Computed values

According to PBEsol ΔSCF on r²SCAN+rVV10 geometries, an N atom (bonded to 2 C and Ta; one of 2 alike) of intact adsorbed Ta(NMe2)5 on pristine ruthenium (0001) substrate (at a coverage of 0.99/nm²) (remark: not checked against measurements; at best metastable, as a reacted form is lower; the hole is probably overscreened in this small cell; a charge-transfer final state, so the main line may lie higher) has a core-level N 1s binding-energy shift (relative to N bonded to 2 C and Ta in gaseous Ta(NMe2)5, 1.44, 1.45 and 2.03 Å from its heavy neighbours, after adding the adsorbate-free surface's work function) of 0.24 eV.
According to HSE06 ΔSCF on r²SCAN+rVV10 geometries, an N atom (in C4H15HfN4; bonded to 2 H and N; accepting an H bond from N) of the adsorbed product of the step N-Hf(NMe2)3* + N2H4 → N-Hf(NMe2)2(NHNH2)* + HNMe2 (earlier: Hf(NMe2)4 binds at N-H and loses NMe2 as HNMe2) on NH2- and NH-covered beta-phase Si3N4(0001) (6.0 and 6.0 per nm², respectively) (at a coverage of 0.67/nm²) (remark: not checked against measurements; the product may have lower forms) has a core-level N 1s binding-energy shift (relative to N bonded to 2 H and N in gaseous N2H4) of -2.18 eV.
According to HSE06 ΔSCF on r²SCAN+rVV10 geometries, an N atom (in C10H24MoN3; bonded to C and Mo, and to Hf of the surface) of the adsorbed product of the step O-H* + Mo(NtBu)2(NMe2)2 → O-Mo(NtBu)2(NMe2)* + HNMe2 on hydroxylated monoclinic HfO2(-111), with 2.3 terminal OH and 2.3 bridging OH per nm² (coverage 0.76 per nm²) (remark: not checked against measurements; the product may have lower forms) has a core-level N 1s binding-energy shift (relative to N bonded to C and Mo in gaseous Mo(NtBu)2(NMe2)2) of -0.15 eV.
At the HSE06 ΔSCF on r²SCAN geometries level, a Li_i-N_O pair in alpha-quartz SiO2 (P3221, trigonal) (charge 0, atom: N with 2 Si at 1.63 Å and 1 Li at 1.93 Å, part of the defect) (remark: such values missed their lab check) shows a core-level N 1s binding-energy shift (relative to N on O's site at charge -1) of 1.53 eV.
At the HSE06 ΔSCF on r²SCAN geometries level, a N_i-S_N pair in hexagonal GaN (charge 0, atom: N with 1 S at 1.64 Å and 3 Ga at 1.87 to 2.28 Å, 1.6 Å from the defect) (remark: such values missed their lab check) shows a core-level N 1s binding-energy shift (relative to the perfect crystal) of -0.42 eV.